InCu2Sb in Pmmm by OFR2 -> density of states within about 0.2 eV of the Fermi energy 0.394 states/eV per atom, Fermi velocity averaged over the Fermi surface 9.977 10⁵ m/s
BiIn2SbTe6 in Cm by r2SCAN+D3(BJ)+SOC -> density of states within about 0.2 eV of the Fermi energy 0.096 states/eV per atom
InB2P2Sb in P3m1, on the lattice of GaB2P2Sb by GGA-PBEsol -> density of states within about 0.2 eV of the Fermi energy 0.174 states/eV per atom
NiAl2 in P21/m by LDA -> density of states within about 0.2 eV of the Fermi energy 0.440 states/eV per atom
HfTiMoCu in P4mm by GGA-PBEsol -> density of states within about 0.2 eV of the Fermi energy 0.891 states/eV per atom, Fermi velocity averaged over the Fermi surface 3.541 10⁵ m/s, arithmetic mean of the Voigt and Reuss shear moduli 52.09 GPa, E_Hill 140.3 GPa, c11 237.5 GPa, c12 131.6 GPa
WNi2Ag in P4/mmm by r2SCAN-L -> density of states within about 0.2 eV of the Fermi energy 0.582 states/eV per atom, Fermi velocity averaged over the Fermi surface 4.331 10⁵ m/s
InGa2 in Fd-3m, on the lattice of MgGa2 by r²SCAN -> density of states within about 0.2 eV of the Fermi energy 0.369 states/eV per atom
B2 IrAl in Pm-3m, +1.5% biaxial strain in the (110) plane by GGA-PBEsol -> density of states within about 0.2 eV of the Fermi energy 0.311 states/eV per atom, ΔE vs. the undeformed cell 7.813 meV/atom, half-trace of the in-plane stress tensor (compression negative) 5.992 GPa